First-principles data

CrB-type nickel monoboride, (001) slab, 8.9-Å-thick slab | DFT (r2SCAN) | surface energy γ: 2.67 J/m^2
Y4Hf2ZrO12 (space group No. 1) | SevenNet-l3i5+D3(BJ) (machine-learned potential) | transverse acoustic velocity v_T in polycrystalline form: 3.417 km s⁻¹ | Debye temperature from elastic wave velocities: 480.0 K
Nb2WMo2S10 (space group No. 8) | PET-MAD-S 1.6 (machine-learned potential) (remark: doubtful: it includes the strain energy of another functional's geometry) | formation energy: -1.09 eV per atom
MgCo (space group No. 227), neutral cobalt monovacancy (site 1 of 2), 24-atom host supercell, Co-rich regime | PET-OMat-S (machine-learned potential) | formation energy E_f: 1.61 eV
Pt8AgAu (space group No. 10) | DFT-PBEsol | aggregate compressional wave velocity V_P: 4.087 km s⁻¹ | transverse acoustic velocity v_T in polycrystalline form: 1.765 km s⁻¹ | Debye temperature from elastic wave velocities: 239.0 K
La2Pd2Al3GaGe2 (space group C2) | DFT-PBEsol (remark: doubtful: it relaxed to a cell whose proportions differ from the given one's by over 8%) | cell volume per atom: 19.3 A^3/atom
Ni3AuC (space group No. 166) | PBEsol+DMFT | largest long-lived d-shell local moment in the paramagnetic state: 0.173 μ_B | largest instantaneous d-shell magnetic moment: 1.056 μ_B | ratio of the quasiparticle effective mass to the band mass: 1.497
Hf2TlC (space group P63/mmc), (10-10) surface, 11.5 Å film | hybrid DFT (HSE06) (remark: doubtful: it includes the strain energy of another functional's geometry) | surface energy γ: 2.46 J/m^2
AgCoCl3, sheet | DFT (r2SCAN) | calculated widest band gap in the vicinity of the Fermi level: 1.415 eV | calculated energy gap between occupied and unoccupied states: 1.415 eV
MgYAg2 (space group No. 123) | DFT (r2SCAN) | DOS within ~0.4 eV of E_F: 0.545 states/eV per atom | Voigt–Reuss–Hill shear modulus: 27.28 GPa | Young's modulus (Voigt–Reuss–Hill average): 72.08 GPa | C11: 86.12 GPa | C12: 53.23 GPa | C13: 56.50 GPa
Li2ZnSi (space group No. 194) | DFT (LDA) | DOS within ~0.2 eV of E_F: 0.088 states/eV per atom
Ti2Al3, (100)-cut slab, t_film ≈ 8 Å, surface ∥ parent {110}_cubic, outermost Al → Mg | HISS | calculated VBM–CBM gap: 0.00 eV
ZrTiMoIr (space group No. 216), neutral antisite titanium on the iridium sublattice, 32-site supercell, all Δμ = 0 relative to the elemental phases | DFT-PBEsol | formation energy E_f: 1.71 eV
Ga2Al3P4As (space group Imm2), (010) surface, 5.8 Å film | hybrid DFT (HSE06) | E_vac − E_VBM: 5.98 eV
Y2Ni3Cu (space group No. 194), (10-10) slab, 4.4-Å-thick slab | PET-OMat-S (machine-learned potential) | surface energy γ: 1.17 J/m^2
BiTe2Br4 (space group No. 2), selenium-for-tellurium substitution (site 2 of 2), 1 in every 8 substituted | PBEsol+D3(BJ) (remark: doubtful: it includes the strain energy of another functional's geometry) | substitutional energy: 0.01 eV
stannite-type silver zinc tin sulfide, selenium-for-silver substitution, 1 in every 10 substituted | SCAN+rVV10 (remark: doubtful: the moment doesn't fit the electron count, so bands are partly filled on this k-mesh) | total spin magnetic moment of the cell: 0.750 μ_B | maximum spin magnetic moment on a single atom: 0.174 μ_B
trirutile WV2O6, iridium-for-vanadium substitution, 1 in every 8 substituted | DFT (r2SCAN) | DOS within ~0.4 eV of E_F: 0.286 states/eV per atom | spin polarisation in the vicinity of the Fermi level: 96.03 % | total spin magnetic moment of the cell: 14 μ_B | maximum spin magnetic moment on a single atom: 1.604 μ_B
AgTeCl2F4 (space group I4/mmm) | hybrid DFT (HSE06) (remark: doubtful: it includes the strain energy of another functional's geometry) | E_mix (ref. AgTeF6 and AgTeCl6, both Fm-3m): -11.22 meV per atom
CoCu3Al4 (space group No. 123) | r2SCAN+rVV10 | total magnetic moment per atom: 0.09 Bohr magnetons per atom
Sc4Ru3Ga (space group R-3m), (10-10) surface, 6.5 Å film | hybrid DFT (HSE06) | calculated VBM–CBM gap: 0.00 eV
AgCrTiS4 (space group No. 24), tellurium-for-sulfur substitution (next to 1 Ag, 2 Cr and 1 Ti), 1 in every 16 substituted | DFT-PBEsol | substitutional energy: 1.08 eV
GaAlP2 (space group P21/m) | hybrid DFT (HSE06) | cell volume per atom: 20.8 A^3/atom
Al4AsPSb2 (space group No. 5) | hybrid DFT (HSE06) | calculated VBM–CBM gap: 1.77 eV